First-principles data

Silicon-site aluminum in Mg4 O8 Si1 Ti1 in C2/m, no. 12 (substituted fraction x = 1/4) was studied in PBEsol, where its cell spin magnetic moment equals 0.983 μ_B and its maximum atom-resolved spin moment equals 0.071 μ_B.
The (010) face of Ag1 Bi1 Sr1 in Pnma, no. 62 (9.9 Å slab) was studied in r²SCAN (remark: doubtful: it includes the strain energy of another functional's geometry), where its surface formation energy equals 0.65 J/m².
Within SevenNet-0 (machine-learned potential), Ba1 Fe4 Se8 Sr1 in P4/m, no. 83 (remark: not the ground state; doubtful: the cell and its end members may not have kept one structure) is found to have a BaFe<sub>2</sub>Se<sub>4</sub>–SrFe<sub>2</sub>Se<sub>4</sub> mixing energy (I4/m endmembers as reference) of -0.807 meV/atom.
A neutral scandium vacancy defect in Co1 Ir1 Sc2 in Fm-3m, no. 225 (32-atom simulation cell, with respect to the elemental phases) was studied in PET-OMat-S (machine-learned potential), where its formation energy equals 3.87 eV.
A neutral carbon vacancy defect (site 1 of 3) in a sheet of B2 C8 Cu1 N8 (19-atom simulation cell, with respect to the elemental phases) was studied in r²SCAN, where its formation energy equals 2.22 eV.
Ag1 Ru1 Sc1 Y1 in P4mm, no. 99 was studied in r²SCAN, where its volume equals 19.9 Å^3/atom.
Fe2 Ni1 Pt3 in P4/mmm, no. 123 was studied in r²SCAN, where its volume equals 13.6 Å^3/atom.
Neutral antisite lanthanum on the barium sublattice in Ba2 Co2 La1 O8 Ta1 in P4/mmm, no. 123 (calculated in a cell of 28 atoms) was studied in PBEsol+DMFT, where its largest screened d-shell local moment in the paramagnetic phase equals 2.864 μ_B and its maximum instantaneous local moment of a d shell equals 2.905 μ_B.